DFT results

At the GGA-PBEsol level, V_Ru⁰ in pyrite-type RuS2 (24-site supercell, μ_Ru at the Ru-rich limit) shows a defect formation enthalpy ΔHf of 3.70 eV. According to MACE-MPA-0 (machine-learned potential), Si_Nb⁰ in orthorhombic NbSi4Ti [F222] (36-atom supercell, referenced to the pure elements) has a defect formation enthalpy ΔHf of 3.84 eV. At the r2SCAN meta-GGA level, O_i⁰ in B4 MgO (48-site supercell, μ_O at the O-rich limit) shows a defect formation enthalpy ΔHf of 1.38 eV. According to DFT-LDA, Ga_Zn⁰ in cubic spinel Ga2O4Zn (28-atom supercell, referenced to the pure elements) (remark: doubtful: it includes the strain energy of another functional's geometry) has a defect formation enthalpy ΔHf of 0.95 eV. At the GGA-PBEsol level, a neutral Mo-on-Nb antisite in NbMoN2 [P-6m2] (36-atom cell, from the pure elements) shows a defect formation enthalpy ΔHf of 1.71 eV. At the PW91 level, V_Zn⁰ (site 2 of 5) in monoclinic MgO6Zn5 [Cm] (36-atom supercell, referenced to the pure elements) (remark: doubtful: it includes the strain energy of another functional's geometry) shows a defect formation enthalpy ΔHf of 5.98 eV. According to MS2, V_O⁰ (site 2 of 4) in orthorhombic ordered Mg0.75Zn0.25O [Pmm2] (biaxially strained by +0.75% in the (010) plane ({0001} in hexagonal notation), cell of 32 atoms, elemental reference states) (remark: doubtful: it includes the strain energy of another functional's geometry) has a defect formation enthalpy ΔHf of 5.22 eV. According to DFT-LDA, In_Ga⁰ in monoclinic ordered In0.25Ga0.25Al0.5N [Pm] (32-atom supercell, referenced to the pure elements) (remark: doubtful: it includes the strain energy of another functional's geometry) has a defect formation enthalpy ΔHf of 1.52 eV. According to GGA-PBE, V_Hg⁰ in monoclinic AlHgInS2Se2 [C2] (35-atom supercell, referenced to the pure elements) has a defect formation enthalpy ΔHf of 2.57 eV. According to GGA-PBEsol, Li_Ta⁰ in LiNbO3-type LiO3Ta (40-atom supercell, referenced to the pure elements) (remark: doubtful: it includes the strain energy of another functional's geometry) has a defect formation enthalpy ΔHf of 14.10 eV. According to PET-OMat-S (machine-learned potential), Si_Ge⁰ (site 3 of 7) in trigonal ordered Si0.125Ge0.875 [P3m1] (72-site supercell, μ_Si at the Si-rich limit) has a defect formation enthalpy ΔHf of 0.04 eV. At the DFT-LDA level, a neutral S-on-Se antisite (site 3 of 5) in Hf3SSe5 [P3m1] (36-atom cell, from the pure elements) (remark: doubtful: it includes the strain energy of another functional's geometry) shows a defect formation enthalpy ΔHf of -0.53 eV. According to PET-MAD-S 1.6 (machine-learned potential), V_Ta⁰ (site 1 of 2) in hexagonal CTa [P63mc] (32-site supercell, μ_C at the C-rich limit) has a defect formation enthalpy ΔHf of 3.59 eV. According to GGA-PBEsol, V_O⁰ (6-fold site) in A-La2O3 (30-site supercell, μ_La at the La-rich limit) has a defect formation enthalpy ΔHf of 0.56 eV. At the PW91 level, a neutral Si-on-Co antisite in fluorite-type CoSi2 [Fm-3m] (24-atom cell, Co-rich) (remark: doubtful: it includes the strain energy of another functional's geometry) shows a defect formation enthalpy ΔHf of 3.11 eV. At the RPBE level, a neutral Si vacancy (next to 1 Ge and 3 Si) in GeSi2 [P3m1] (24-atom cell, Ge-rich) (remark: doubtful: it includes the strain energy of another functional's geometry) shows a defect formation enthalpy ΔHf of 2.79 eV.